Relaxed structures from a DFT study of C on O's site next to S on O's site in HfO2 (P21/c)

They can include metastable forms and reference structures, such as a clean host or a free molecule. Learned potentials proposed many of the starting structures, and made any amorphous part.

A periodic cell (CHf48O94S, charge +1, net moment 1 μB), relaxed in HSE06:
144
Lattice="-4.2463 10.3485 -5.2284 4.2463 10.3485 5.2284 11.134 -5.1742 -5.2284" pbc="T T T"
Hf 7.652 7.687 -8.817
O 6.132 6.456 -7.925
O 6.623 3.898 -7.722
O 6.665 9.112 -7.722
O 8.532 1.704 -7.074
O 3.367 6.908 -7.016
O 8.403 7.059 -6.882
Hf 0.001 7.965 -6.777
Hf 5.086 2.802 -6.748
Hf 5.081 7.962 -6.721
Hf 2.267 10.577 -6.373
Hf 7.327 0.208 -6.322
Hf 2.21 5.378 -6.315
Hf 7.324 5.396 -6.32
Hf 7.328 10.581 -6.289
O 9.059 4.318 -6.059
O -1.068 9.548 -6.069
O 9.081 9.528 -6.074
O 9.053 -0.871 -6.031
O 3.925 4.296 -6.019
O 3.967 9.519 -6.042
O 10.86 11.626 -5.35
O 0.69 11.699 -5.368
O 11.032 -3.816 -5.315
O 5.761 1.339 -5.342
O 10.884 1.354 -5.344
O 0.643 6.485 -5.341
O 5.745 6.497 -5.319
O 10.891 6.502 -5.345
O 5.756 11.695 -5.329
O 1.277 8.936 -5.169
O 6.247 3.85 -5.117
O 6.244 9.014 -5.108
O 8.064 0.889 -4.444
O 2.961 5.998 -4.414
O 8.053 6.004 -4.406
O 2.913 11.181 -4.4
O 8.063 11.205 -4.414
Hf 9.78 10.107 -4.154
Hf 9.806 15.3 -4.151
Hf 9.756 -0.179 -4.147
Hf 4.687 4.944 -4.13
Hf 9.796 4.968 -4.148
Hf -0.027 10.124 -4.144
Hf 4.673 10.134 -4.124
S -2.395 10.5 -3.81
Hf 6.895 2.394 -3.711
Hf 12.013 2.381 -3.703
Hf 1.827 7.481 -3.693
Hf 6.895 7.534 -3.701
Hf 12.032 7.552 -3.693
Hf 11.918 12.642 -3.708
Hf 6.89 12.725 -3.697
Hf 1.821 12.768 -3.684
C -1.765 8.93 -3.519
O -1.625 13.677 -3.475
O 8.619 -1.704 -3.404
O 3.491 3.436 -3.4
O 8.632 3.454 -3.43
O 3.53 8.594 -3.423
O 8.624 8.6 -3.438
O 3.521 13.815 -3.41
O 8.607 13.807 -3.434
O 5.337 1.265 -2.737
O 10.445 1.258 -2.725
O 0.189 6.449 -2.73
O 5.329 6.418 -2.712
O 10.463 6.429 -2.729
O 0.281 11.608 -2.702
O 5.315 11.602 -2.718
O 10.405 11.568 -2.711
O 5.336 16.779 -2.737
O 5.82 -1.244 -2.529
O 0.679 3.923 -2.48
O 5.809 3.914 -2.499
O 10.94 3.926 -2.515
O 0.78 9.064 -2.503
O 5.816 9.092 -2.494
O 10.936 9.084 -2.511
O 0.658 14.272 -2.509
O 5.816 14.27 -2.497
O 7.66 1.731 -1.824
O 12.726 1.745 -1.794
O 2.528 6.868 -1.795
O 7.638 6.893 -1.803
O 12.785 6.896 -1.807
O 2.542 12.087 -1.788
O 7.617 12.07 -1.807
O 2.512 17.247 -1.809
O 2.492 1.713 -1.724
Hf -0.882 2.801 -1.515
Hf 4.23 2.804 -1.524
Hf 9.376 2.817 -1.535
Hf -0.889 7.982 -1.533
Hf 4.253 7.964 -1.52
Hf 9.359 7.972 -1.531
Hf -0.906 13.139 -1.511
Hf 4.254 13.152 -1.505
Hf 1.355 0.121 -1.154
Hf 1.329 5.389 -1.07
Hf 6.465 5.384 -1.084
Hf 11.597 5.395 -1.092
Hf 1.368 10.578 -1.063
Hf 6.461 10.557 -1.08
Hf 1.329 15.735 -1.091
O 3.05 4.308 -0.797
O 8.185 4.301 -0.805
O 13.313 4.33 -0.824
O 3.073 9.479 -0.807
O 8.19 9.489 -0.812
O 3.051 14.656 -0.797
O 4.882 6.488 -0.1
O 10.023 6.512 -0.114
O 4.893 11.675 -0.098
O 0.165 19.269 0.045
O 5.366 3.845 0.116
O 0.208 3.879 0.143
O 10.504 3.853 0.107
O 0.235 9.02 0.092
O 5.374 9.001 0.112
O 10.501 9.02 0.101
O 0.237 14.174 0.106
O 5.363 14.18 0.133
O 2.047 6.009 0.84
O 7.207 6.031 0.803
O 12.351 6.062 0.798
O 2.08 11.217 0.81
O 7.19 11.207 0.833
O 2.071 16.421 0.797
Hf 3.785 4.945 1.087
Hf 8.94 4.97 1.078
Hf 3.801 10.126 1.079
Hf 8.925 10.136 1.083
Hf 3.784 15.314 1.087
Hf 6.031 7.527 1.518
Hf 11.154 7.555 1.52
Hf 6.015 12.716 1.548
O 2.616 8.618 1.795
O 7.753 8.611 1.793
O 2.62 13.809 1.821
O 4.443 6.425 2.501
O 4.452 11.583 2.508
O 4.94 9.077 2.706
Hf 3.327 7.949 3.685

A periodic cell (CHf48O94S), relaxed in HSE06:
144
Lattice="-4.2463 10.3485 -5.2284 4.2463 10.3485 5.2284 11.134 -5.1742 -5.2284" pbc="T T T"
Hf 7.77 7.556 -8.934
O 6.217 6.37 -7.939
O 6.668 9.085 -7.744
C 7.005 3.688 -7.528
O 3.394 6.888 -7.036
O 8.486 6.99 -7.034
Hf 5.118 7.967 -6.759
Hf 5.12 2.786 -6.689
Hf -0.018 7.972 -6.744
S 7.963 2.488 -6.569
Hf 7.178 0.085 -6.286
Hf 2.216 5.378 -6.309
Hf 7.4 5.45 -6.286
Hf 2.215 10.567 -6.325
Hf 7.335 10.557 -6.329
O 9.054 -0.739 -6.136
O 9.349 4.618 -6.117
O 3.942 9.482 -6.059
O 9.066 9.493 -6.061
O 3.918 4.292 -6.015
O -1.191 9.498 -6.042
O 10.861 1.387 -5.358
O 5.769 11.684 -5.356
O 10.898 11.688 -5.387
O 10.894 -3.828 -5.338
O 5.653 1.262 -5.292
O 0.634 6.502 -5.333
O 5.767 6.53 -5.324
O 10.952 6.576 -5.303
O 0.643 11.68 -5.331
O 1.125 9.019 -5.129
O 6.25 9.027 -5.122
O 6.164 3.855 -4.994
O 8.086 11.224 -4.453
O 7.987 0.744 -4.366
O 8.087 6.031 -4.364
O 2.94 6.051 -4.428
O -2.182 11.209 -4.413
O 2.955 11.219 -4.434
Hf 9.763 -0.2 -4.156
Hf -0.454 10.145 -4.151
Hf 4.677 10.142 -4.155
Hf 4.658 4.958 -4.108
Hf 9.828 4.989 -4.138
Hf 9.785 10.105 -4.147
Hf 9.814 15.28 -4.124
Hf 12.039 12.757 -3.881
Hf 6.904 2.362 -3.718
Hf 12.023 2.373 -3.696
Hf 6.871 7.545 -3.697
Hf 1.787 7.555 -3.72
Hf 12.036 7.556 -3.684
Hf 1.775 12.722 -3.701
Hf 6.923 12.712 -3.698
O 8.646 -1.774 -3.468
O 8.654 3.432 -3.478
O -1.507 8.531 -3.473
O 3.483 3.456 -3.4
O 3.511 8.625 -3.435
O 8.597 8.62 -3.414
O -1.631 13.802 -3.446
O 3.497 13.805 -3.421
O 8.656 13.806 -3.378
O 10.461 11.462 -2.752
O 10.443 1.242 -2.744
O 5.316 1.251 -2.701
O 5.312 6.428 -2.712
O 10.463 6.406 -2.707
O 0.2 6.46 -2.707
O 0.199 11.627 -2.718
O 5.325 11.605 -2.743
O 5.321 16.766 -2.716
O 5.807 -1.266 -2.503
O 0.682 3.937 -2.502
O 5.797 3.91 -2.454
O 10.948 3.905 -2.5
O 10.906 8.996 -2.488
O 5.806 9.092 -2.505
O 0.77 9.16 -2.517
O 0.679 14.274 -2.496
O 5.818 14.262 -2.506
O 2.506 1.732 -1.8
O 7.637 1.735 -1.814
O 12.761 1.716 -1.827
O 2.5 6.915 -1.806
O 7.611 6.876 -1.803
O 12.765 6.909 -1.774
O 7.635 12.026 -1.834
O 2.528 12.091 -1.812
O 2.486 17.254 -1.763
Hf -0.903 2.821 -1.53
Hf 4.234 2.803 -1.514
Hf 9.361 2.801 -1.539
Hf 9.318 7.924 -1.523
Hf 4.232 7.982 -1.526
Hf -0.703 8.109 -1.517
Hf -0.887 13.16 -1.532
Hf 4.257 13.154 -1.532
Hf 1.33 0.237 -1.096
Hf 1.327 5.4 -1.088
Hf 6.445 5.374 -1.073
Hf 11.595 5.374 -1.075
Hf 1.368 10.621 -1.065
Hf 6.464 10.553 -1.089
Hf 1.339 15.708 -1.081
O 3.049 4.323 -0.813
O 8.187 4.306 -0.813
O 13.31 4.291 -0.794
O 8.167 9.447 -0.783
O 3.079 9.509 -0.814
O 3.075 14.659 -0.807
O 4.879 6.502 -0.112
O 10.019 6.487 -0.1
O 4.892 11.68 -0.118
O 5.353 3.841 0.133
O 10.501 3.836 0.113
O 0.2 3.862 0.098
O 0.336 9.04 0.122
O 5.37 9 0.112
O 10.46 8.979 0.119
O 0.243 14.215 0.124
O 5.377 14.186 0.111
O 0.235 19.384 0.059
O 2.048 6.038 0.799
O 7.196 6.033 0.819
O 12.334 6.008 0.821
O 2.098 11.223 0.827
O 7.17 11.197 0.827
O 2.061 16.307 0.875
Hf 8.924 4.949 1.087
Hf 3.783 4.965 1.083
Hf 3.812 10.138 1.083
Hf 8.888 10.127 1.123
Hf 3.807 15.31 1.094
Hf 6.012 7.538 1.533
Hf 11.15 7.516 1.541
Hf 6.017 12.725 1.531
O 2.623 8.625 1.794
O 7.728 8.604 1.832
O 2.642 13.774 1.796
O 4.445 6.427 2.487
O 4.444 11.621 2.509
O 4.929 9.107 2.714
Hf 3.346 7.973 3.663

A periodic cell (CHf48O94S, charge -2), relaxed in HSE06:
144
Lattice="-4.2463 10.3485 -5.2284 4.2463 10.3485 5.2284 11.134 -5.1742 -5.2284" pbc="T T T"
Hf 7.787 7.53 -8.937
O 6.181 6.534 -7.983
C 6.679 3.9 -7.777
O 6.693 9.112 -7.739
O 8.52 1.675 -7.052
O 8.543 6.859 -7.082
O 3.389 6.907 -7.027
Hf 5.129 2.854 -6.769
Hf 5.131 7.966 -6.762
Hf -0.037 8.013 -6.711
Hf 7.312 5.336 -6.374
Hf 2.251 10.563 -6.353
Hf 7.332 0.203 -6.319
Hf 2.208 5.405 -6.301
Hf 7.325 10.567 -6.32
O 9.102 4.286 -6.061
O 9.061 -0.9 -6.031
O 3.895 4.311 -5.996
O 9.021 9.442 -6.041
O 3.963 9.508 -6.049
O 10.898 6.479 -5.354
O 5.755 11.679 -5.351
O 0.716 11.76 -5.377
O 10.937 -3.848 -5.341
O 5.784 1.331 -5.326
O 10.891 1.321 -5.335
O 0.652 6.5 -5.334
O 5.753 6.5 -5.343
O 10.796 11.654 -5.349
O 6.222 3.859 -5.055
O 6.246 9.002 -5.116
O 1.215 9.074 -5.144
O -2.112 11.229 -4.457
O 8.091 0.874 -4.435
O 8.093 6.038 -4.405
O 2.942 6.079 -4.41
O 2.955 11.233 -4.424
O 8.059 11.193 -4.431
Hf 9.797 4.955 -4.158
Hf -0.305 10.341 -4.235
Hf 9.797 -0.225 -4.141
Hf 4.662 4.978 -4.147
Hf 4.669 10.13 -4.142
Hf 9.771 10.079 -4.15
Hf 9.84 15.279 -4.113
S -1.36 8.229 -3.986
Hf 6.893 2.376 -3.72
Hf 12.021 2.371 -3.697
Hf 6.898 7.517 -3.714
Hf 12.024 7.522 -3.694
Hf 1.727 7.567 -3.692
Hf 6.893 12.709 -3.692
Hf 11.751 12.692 -3.68
Hf 1.828 12.778 -3.691
O 8.6 -1.692 -3.408
O 3.487 3.471 -3.423
O 8.623 3.457 -3.429
O 3.481 8.638 -3.421
O 8.607 8.608 -3.405
O -1.625 13.817 -3.427
O 3.52 13.817 -3.412
O 8.499 13.846 -3.425
O 5.328 1.271 -2.739
O 10.441 1.26 -2.734
O 0.256 6.343 -2.677
O 5.324 6.439 -2.723
O 10.454 6.41 -2.725
O 10.341 11.468 -2.684
O 5.284 11.6 -2.724
O 0.243 11.662 -2.74
O 5.318 16.794 -2.712
O 5.812 -1.243 -2.513
O 0.671 3.886 -2.487
O 5.8 3.934 -2.484
O 10.932 3.91 -2.499
O 10.951 9.033 -2.501
O 0.689 9.137 -2.48
O 5.808 9.097 -2.51
O 0.683 14.28 -2.492
O 5.793 14.281 -2.488
O 7.65 1.732 -1.828
O 12.758 1.701 -1.822
O 2.477 1.811 -1.797
O 2.509 6.912 -1.799
O 7.631 6.891 -1.796
O 12.777 6.861 -1.808
O 7.599 12.046 -1.824
O 2.523 12.086 -1.794
O 2.479 17.287 -1.746
Hf 4.23 2.836 -1.552
Hf -0.884 2.774 -1.517
Hf 9.361 2.813 -1.531
Hf -0.902 7.925 -1.503
Hf 4.234 7.978 -1.539
Hf 9.362 7.965 -1.52
Hf -0.907 13.141 -1.538
Hf 4.258 13.152 -1.512
Hf 1.364 0.203 -1.116
Hf 1.342 5.373 -1.084
Hf 6.458 5.392 -1.075
Hf 11.597 5.375 -1.06
Hf 1.345 10.563 -1.082
Hf 6.468 10.563 -1.091
O 3.226 -0.612 -1.039
Hf 1.328 15.726 -1.049
O 3.083 4.339 -0.81
O 8.167 4.304 -0.798
O 13.269 4.262 -0.801
O 3.072 9.491 -0.811
O 8.184 9.475 -0.801
O 3.071 14.674 -0.836
O 4.889 6.517 -0.109
O 9.99 6.503 -0.108
O 4.891 11.676 -0.106
O 0.228 19.347 -0.018
O 0.246 3.844 0.118
O 10.463 3.842 0.111
O 5.372 3.875 0.132
O 0.262 9 0.121
O 5.373 9.004 0.103
O 10.491 9.009 0.109
O 0.193 14.134 0.096
O 5.347 14.189 0.126
O 2.073 6.049 0.804
O 7.188 6.023 0.832
O 12.302 6.057 0.812
O 2.073 11.191 0.812
O 7.192 11.205 0.826
O 1.902 16.117 0.878
Hf 3.801 4.976 1.1
Hf 8.937 4.979 1.097
Hf 3.808 10.126 1.078
Hf 8.92 10.132 1.093
Hf 3.737 15.297 1.1
Hf 11.144 7.545 1.537
Hf 6.027 7.551 1.534
Hf 6.012 12.732 1.532
O 2.615 8.63 1.801
O 7.77 8.577 1.783
O 2.654 13.71 1.795
O 4.446 6.436 2.504
O 4.461 11.574 2.504
O 4.948 9.091 2.682
Hf 3.349 7.981 3.68

A periodic cell (CHf48O94S, charge +1, net moment 1 μB), relaxed in DD-r2SCAN (22% exact exchange):
144
Lattice="-4.2408 10.328 -5.2028 4.2408 10.328 5.2028 11.0645 -5.164 -5.2028" pbc="T T T"
Hf 7.59 7.671 -8.78
O 6.074 6.44 -7.884
O 6.568 3.889 -7.689
O 6.612 9.097 -7.692
O 8.453 1.721 -7.021
O 3.314 6.915 -6.963
O 8.325 7.065 -6.831
Hf 5.039 2.793 -6.714
Hf -0.02 7.948 -6.743
Hf 5.036 7.943 -6.689
Hf 7.269 0.204 -6.291
Hf 2.176 5.365 -6.285
Hf 7.269 5.383 -6.294
Hf 2.235 10.554 -6.347
Hf 7.27 10.556 -6.261
O 9.03 9.529 -6.065
O -1.069 9.552 -6.061
O 9.003 -0.849 -6.02
O 3.9 4.31 -6.009
O 9.009 4.326 -6.044
O 3.944 9.523 -6.034
O 10.95 -3.81 -5.283
O 5.709 1.339 -5.312
O 10.806 1.352 -5.312
O 0.615 6.476 -5.309
O 5.694 6.486 -5.291
O 10.814 6.492 -5.313
O 10.782 11.607 -5.32
O 0.669 11.684 -5.341
O 5.702 11.673 -5.298
O 1.26 8.916 -5.152
O 6.205 3.841 -5.098
O 6.201 8.994 -5.089
O 7.992 0.863 -4.401
O 2.915 5.965 -4.374
O 7.985 5.973 -4.368
O 2.863 11.132 -4.357
O 7.992 11.16 -4.375
Hf 9.696 -0.178 -4.126
Hf 4.651 4.938 -4.111
Hf 9.735 4.961 -4.127
Hf -0.03 10.112 -4.126
Hf 4.636 10.117 -4.105
Hf 9.717 10.09 -4.135
Hf 9.743 15.273 -4.132
S -2.386 10.474 -3.775
Hf 6.847 2.393 -3.694
Hf 11.941 2.379 -3.685
Hf 1.803 7.47 -3.677
Hf 6.846 7.522 -3.686
Hf 11.958 7.541 -3.676
Hf 11.839 12.62 -3.69
Hf 1.798 12.748 -3.668
Hf 6.841 12.702 -3.681
C -1.754 8.892 -3.531
O -1.618 13.631 -3.475
O 8.58 -1.723 -3.407
O 3.476 3.411 -3.403
O 8.593 3.425 -3.432
O 3.514 8.555 -3.427
O 8.584 8.561 -3.442
O 3.509 13.764 -3.415
O 8.566 13.757 -3.438
O 5.295 1.261 -2.721
O 10.377 1.253 -2.707
O 0.17 6.436 -2.712
O 5.286 6.404 -2.696
O 10.395 6.415 -2.711
O 10.335 11.541 -2.693
O 0.268 11.587 -2.683
O 5.271 11.577 -2.7
O 5.294 16.745 -2.718
O 5.788 -1.239 -2.523
O 0.672 3.918 -2.474
O 5.777 3.91 -2.493
O 10.882 3.921 -2.508
O 0.772 9.05 -2.493
O 5.783 9.076 -2.489
O 10.878 9.068 -2.505
O 0.651 14.246 -2.503
O 5.784 14.245 -2.491
O 7.599 1.752 -1.796
O 12.64 1.764 -1.766
O 2.492 6.876 -1.769
O 7.577 6.902 -1.777
O 12.699 6.905 -1.779
O 2.509 12.085 -1.76
O 7.555 12.067 -1.781
O 2.477 17.236 -1.781
O 2.459 1.73 -1.7
Hf -0.883 2.791 -1.508
Hf 4.204 2.797 -1.518
Hf 9.325 2.809 -1.526
Hf 4.227 7.946 -1.513
Hf -0.889 7.96 -1.521
Hf 9.307 7.953 -1.524
Hf -0.908 13.109 -1.505
Hf 4.229 13.123 -1.498
Hf 1.344 0.121 -1.147
Hf 1.316 5.375 -1.066
Hf 6.426 5.371 -1.08
Hf 11.532 5.381 -1.088
Hf 6.422 10.533 -1.076
Hf 1.356 10.555 -1.058
Hf 1.315 15.702 -1.087
O 3.043 4.32 -0.81
O 8.156 4.316 -0.821
O 13.259 4.344 -0.841
O 3.07 9.482 -0.822
O 8.159 9.491 -0.828
O 3.046 14.649 -0.813
O 4.848 6.478 -0.095
O 9.964 6.501 -0.109
O 4.861 11.655 -0.093
O 0.168 19.231 0.041
O 5.343 3.838 0.11
O 10.456 3.843 0.1
O 0.212 3.867 0.136
O 0.238 9 0.088
O 5.353 8.982 0.106
O 10.453 8.999 0.094
O 0.239 14.145 0.099
O 5.341 14.151 0.126
O 7.156 5.998 0.818
O 12.274 6.027 0.812
O 2.056 11.173 0.826
O 7.14 11.165 0.847
O 2.045 16.368 0.811
O 2.022 5.976 0.854
Hf 3.768 4.939 1.083
Hf 8.899 4.964 1.072
Hf 3.785 10.109 1.075
Hf 8.882 10.12 1.078
Hf 3.767 15.287 1.081
Hf 6.002 7.516 1.51
Hf 11.099 7.543 1.511
Hf 5.986 12.695 1.54
O 2.621 8.579 1.767
O 7.733 8.573 1.765
O 2.624 13.76 1.793
O 4.42 6.411 2.493
O 4.429 11.559 2.503
O 4.927 9.063 2.687
Hf 3.321 7.931 3.666

A periodic cell (CHf48O94S), relaxed in DD-r2SCAN (22% exact exchange):
144
Lattice="-4.2408 10.328 -5.2028 4.2408 10.328 5.2028 11.0645 -5.164 -5.2028" pbc="T T T"
Hf 7.704 7.544 -8.89
O 6.158 6.353 -7.895
O 6.619 9.071 -7.712
C 6.96 3.677 -7.493
O 3.344 6.895 -6.985
O 8.409 6.994 -6.981
Hf 5.077 2.778 -6.659
Hf 5.076 7.948 -6.726
Hf -0.037 7.955 -6.71
S 7.916 2.478 -6.535
Hf 7.126 0.085 -6.257
Hf 2.186 5.366 -6.28
Hf 7.345 5.432 -6.251
Hf 2.186 10.544 -6.295
Hf 7.279 10.534 -6.299
O 9.003 -0.717 -6.121
O 9.296 4.62 -6.1
O 9.019 9.497 -6.051
O 3.894 4.303 -6.004
O -1.187 9.505 -6.033
O 3.92 9.483 -6.048
O 10.822 11.667 -5.354
O 10.817 -3.817 -5.306
O 5.608 1.267 -5.26
O 10.789 1.386 -5.326
O 0.609 6.493 -5.303
O 5.717 6.519 -5.292
O 10.877 6.565 -5.272
O 0.619 11.661 -5.301
O 5.718 11.664 -5.324
O 1.111 9.001 -5.11
O 6.211 9.007 -5.103
O 6.125 3.853 -4.975
O 2.897 6.02 -4.388
O -2.198 11.168 -4.375
O 2.914 11.178 -4.394
O 8.019 11.184 -4.414
O 7.921 0.727 -4.324
O 8.023 6.001 -4.326
Hf 9.704 -0.195 -4.135
Hf 4.625 4.953 -4.088
Hf 9.771 4.982 -4.119
Hf -0.462 10.132 -4.131
Hf 4.644 10.126 -4.134
Hf 9.728 10.092 -4.127
Hf 9.751 15.258 -4.108
Hf 11.977 12.735 -3.868
Hf 6.858 2.363 -3.699
Hf 11.954 2.372 -3.679
Hf 1.767 7.546 -3.704
Hf 6.827 7.535 -3.68
Hf 11.966 7.547 -3.667
Hf 1.755 12.701 -3.684
Hf 6.876 12.691 -3.681
O 8.608 -1.789 -3.47
O 8.613 3.411 -3.474
O -1.494 8.499 -3.478
O 3.47 3.43 -3.401
O 3.499 8.589 -3.436
O 8.559 8.586 -3.416
O -1.62 13.753 -3.448
O 3.485 13.759 -3.422
O 8.617 13.763 -3.381
O 5.275 1.248 -2.683
O 10.379 1.24 -2.724
O 0.188 6.446 -2.691
O 5.273 6.415 -2.694
O 10.398 6.395 -2.69
O 10.385 11.443 -2.727
O 0.185 11.603 -2.7
O 5.283 11.582 -2.724
O 5.281 16.733 -2.698
O 5.778 -1.26 -2.496
O 0.677 3.933 -2.495
O 10.893 3.903 -2.495
O 10.851 8.985 -2.482
O 0.766 9.145 -2.511
O 5.777 9.078 -2.498
O 0.673 14.247 -2.49
O 5.788 14.238 -2.499
O 5.768 3.905 -2.448
O 12.678 1.736 -1.799
O 2.472 1.754 -1.772
O 7.581 1.753 -1.788
O 2.466 6.926 -1.777
O 7.554 6.886 -1.776
O 7.576 12.025 -1.808
O 2.495 12.091 -1.784
O 12.682 6.92 -1.747
O 2.451 17.246 -1.731
Hf -0.903 2.815 -1.522
Hf 4.211 2.795 -1.507
Hf 9.312 2.795 -1.531
Hf 9.269 7.909 -1.516
Hf 4.208 7.964 -1.517
Hf -0.698 8.088 -1.512
Hf -0.889 13.13 -1.524
Hf 4.233 13.127 -1.524
Hf 1.319 0.236 -1.092
Hf 1.317 5.386 -1.082
Hf 6.409 5.362 -1.068
Hf 11.531 5.364 -1.072
Hf 6.427 10.531 -1.084
Hf 1.356 10.598 -1.062
Hf 1.327 15.675 -1.077
O 3.047 4.337 -0.828
O 8.158 4.319 -0.825
O 13.255 4.308 -0.812
O 3.077 9.514 -0.828
O 8.138 9.451 -0.797
O 3.071 14.654 -0.822
O 4.848 6.493 -0.106
O 9.962 6.479 -0.095
O 4.861 11.661 -0.112
O 5.333 3.833 0.127
O 10.456 3.828 0.106
O 0.205 3.854 0.093
O 0.342 9.02 0.116
O 5.35 8.982 0.106
O 10.413 8.961 0.114
O 0.248 14.185 0.117
O 5.356 14.158 0.105
O 0.238 19.346 0.053
O 2.026 6.005 0.815
O 7.147 6.002 0.835
O 12.261 5.98 0.832
O 2.074 11.18 0.842
O 7.121 11.156 0.843
O 2.037 16.253 0.888
Hf 8.884 4.945 1.082
Hf 3.769 4.958 1.079
Hf 3.797 10.123 1.079
Hf 8.848 10.111 1.119
Hf 3.792 15.285 1.09
Hf 5.985 7.528 1.525
Hf 11.097 7.508 1.533
Hf 5.99 12.706 1.524
O 2.632 8.587 1.766
O 7.71 8.567 1.804
O 2.65 13.727 1.769
O 4.425 6.412 2.482
O 4.422 11.598 2.503
O 4.919 9.093 2.696
Hf 3.341 7.956 3.646

A periodic cell (CHf48O94S, charge -2), relaxed in DD-r2SCAN (22% exact exchange):
144
Lattice="-4.2408 10.328 -5.2028 4.2408 10.328 5.2028 11.0645 -5.164 -5.2028" pbc="T T T"
Hf 7.723 7.519 -8.895
O 6.124 6.521 -7.941
C 6.626 3.897 -7.741
O 6.645 9.096 -7.707
O 8.452 1.687 -7.006
O 3.339 6.912 -6.976
O 8.47 6.864 -7.033
Hf 5.084 2.847 -6.733
Hf 5.087 7.948 -6.729
Hf -0.055 7.994 -6.677
Hf 7.277 0.201 -6.29
Hf 7.257 5.324 -6.342
Hf 2.177 5.391 -6.27
Hf 2.22 10.541 -6.323
Hf 7.27 10.544 -6.29
O 9.013 -0.88 -6.018
O 3.868 4.318 -5.978
O 9.051 4.295 -6.043
O 8.974 9.444 -6.029
O 3.94 9.51 -6.037
O 10.864 -3.837 -5.312
O 5.734 1.332 -5.296
O 10.817 1.323 -5.305
O 0.632 6.486 -5.305
O 5.703 6.49 -5.313
O 10.824 6.47 -5.323
O 10.722 11.635 -5.32
O 0.693 11.741 -5.346
O 5.704 11.659 -5.32
O 6.206 8.983 -5.097
O 1.2 9.053 -5.124
O 6.182 3.851 -5.033
O 8.025 0.856 -4.397
O 2.903 6.047 -4.369
O 8.028 6.008 -4.364
O -2.123 11.191 -4.424
O 2.913 11.191 -4.384
O 7.992 11.153 -4.393
Hf -0.315 10.322 -4.211
Hf 9.738 -0.221 -4.121
Hf 9.738 4.949 -4.136
Hf 4.629 4.971 -4.125
Hf 4.635 10.115 -4.122
Hf 9.712 10.064 -4.129
Hf 9.78 15.255 -4.095
S -1.36 8.208 -3.984
Hf 6.848 2.376 -3.701
Hf 11.951 2.37 -3.681
Hf 6.851 7.508 -3.696
Hf 11.955 7.513 -3.679
Hf 1.71 7.555 -3.675
Hf 6.845 12.689 -3.675
Hf 11.682 12.671 -3.663
Hf 1.806 12.757 -3.674
O 8.56 -1.705 -3.407
O 3.474 3.444 -3.422
O 8.585 3.432 -3.428
O 3.468 8.602 -3.421
O 8.568 8.574 -3.405
O -1.612 13.771 -3.429
O 3.508 13.77 -3.414
O 8.461 13.799 -3.43
O 5.289 1.268 -2.72
O 10.375 1.257 -2.716
O 0.242 6.333 -2.66
O 5.284 6.426 -2.705
O 10.389 6.399 -2.706
O 10.277 11.449 -2.667
O 0.229 11.638 -2.721
O 5.243 11.575 -2.705
O 5.277 16.762 -2.694
O 5.783 -1.237 -2.505
O 0.665 3.884 -2.481
O 5.771 3.929 -2.476
O 10.878 3.906 -2.493
O 10.895 9.021 -2.495
O 0.683 9.123 -2.476
O 5.779 9.082 -2.503
O 0.679 14.256 -2.485
O 5.763 14.256 -2.481
O 12.676 1.719 -1.797
O 2.445 1.828 -1.77
O 7.593 1.751 -1.8
O 2.477 6.922 -1.77
O 7.573 6.901 -1.769
O 12.695 6.871 -1.783
O 7.542 12.043 -1.799
O 2.491 12.086 -1.766
O 2.451 17.268 -1.727
Hf -0.882 2.767 -1.511
Hf 4.206 2.827 -1.543
Hf 9.313 2.806 -1.523
Hf -0.9 7.91 -1.496
Hf 9.312 7.949 -1.512
Hf 4.211 7.961 -1.53
Hf -0.905 13.113 -1.531
Hf 4.232 13.125 -1.503
O 3.222 -0.594 -1.055
Hf 1.357 0.2 -1.112
Hf 1.331 5.361 -1.08
Hf 6.422 5.38 -1.071
Hf 11.534 5.365 -1.058
Hf 1.334 10.541 -1.077
Hf 6.431 10.54 -1.087
Hf 1.316 15.694 -1.045
O 8.139 4.318 -0.812
O 13.215 4.278 -0.82
O 3.081 4.354 -0.825
O 3.07 9.496 -0.827
O 8.154 9.477 -0.812
O 3.067 14.668 -0.849
O 4.859 6.507 -0.103
O 9.935 6.495 -0.103
O 4.861 11.657 -0.1
O 0.23 19.308 -0.021
O 0.252 3.836 0.111
O 10.418 3.834 0.105
O 5.351 3.866 0.126
O 0.268 8.982 0.113
O 5.352 8.986 0.097
O 10.446 8.991 0.104
O 0.199 14.107 0.09
O 5.327 14.16 0.121
O 2.051 6.016 0.818
O 7.142 5.992 0.843
O 12.231 6.028 0.824
O 2.051 11.149 0.826
O 7.145 11.165 0.84
O 1.883 16.072 0.888
Hf 3.787 4.971 1.094
Hf 8.897 4.974 1.092
Hf 3.794 10.11 1.073
Hf 8.88 10.117 1.09
Hf 3.723 15.273 1.094
Hf 6.002 7.539 1.524
Hf 11.091 7.534 1.529
Hf 5.986 12.712 1.524
O 7.751 8.542 1.758
O 2.623 8.592 1.771
O 2.661 13.666 1.766
O 4.427 6.422 2.496
O 4.442 11.551 2.496
O 4.937 9.076 2.664
Hf 3.344 7.965 3.661
